Calculated properties

Mg5Se2Te3 in #160 was studied in DFT-LDA, where its volume equals 29.8 Å3/atom.
TlLi2Cl3 in #71 was studied in BEEF-vdW, where its hole effective mass (harmonic mean over directions) equals 1.002 m₀.
CaLa in #166 was studied in r2SCAN+D3(BJ), where its volume equals 39.0 Å3/atom.
Within GGA-PBEsol, PdMoNb in #129 (-1% (001) biaxial strain) is found to have a lowest optical-branch frequency at the BZ center (negative for an imaginary mode) of 106.0 cm^-1.